At the PET-MAD-S 1.6 (machine-learned potential) level, trigonal TiZrHfN3 [P3m1, #156] shows a formation energy of -1.9 eV/atom.